formula & system & theory & remark & result \\
\hline
Re + Bi system (two neutral atoms in free space) & lowest electronic state found, relative to the separated-atom limit & scalar-relativistic CCSD(T) & not checked against measurements & interaction energy (1 Å apart) 371.2 eV; interaction energy (1.1 Å apart) 240.1 eV \\
Fe + Rh system (two neutral atoms in free space) & lowest electronic state found, relative to the separated-atom limit & scalar-relativistic ωB97M-V & not checked against measurements & interaction energy (2 Å apart) -1.379 eV \\
Na + Sr system (two neutral atoms in free space) & lowest electronic state found, relative to the separated-atom limit & scalar-relativistic CCSD(T) & not checked against measurements & interaction energy (3.5 Å apart) -0.099 eV \\
Na + Ba system (two neutral atoms in free space) & lowest electronic state found, relative to the separated-atom limit & scalar-relativistic LDA & not checked against measurements & interaction energy (1.1 Å apart) 73.04 eV; interaction energy (1.2 Å apart) 51.98 eV; interaction energy (1.3 Å apart) 37.69 eV; interaction energy (1.4 Å apart) 27.51 eV; interaction energy (1.5 Å apart) 20.11 eV; interaction energy (1.6 Å apart) 14.55 eV \\